Calculated properties

Compound & System & Method & Remark & Si-29 contact hyperfine constant [MHz] & ²⁹Si dipolar hyperfine coupling T (A∥ = a$_{iso}$ + 2T) [MHz] \\
\hline
4H-silicon carbide & C antisite on the Si site complexed with substitutional F on the C site, 4H polytype, charge 0, spin 1/2, on the hexagonal site of Si and the quasi-cubic site of C, about Cs symmetry, nucleus: Si with 4 C at 1.88 to 1.90 Å, 2.64 Å from the atom with the most spin, mean of 2 alike & PBEsol on HSE06 geometries & the isotropic part lacks core polarization & -56.2 & -2.87 \\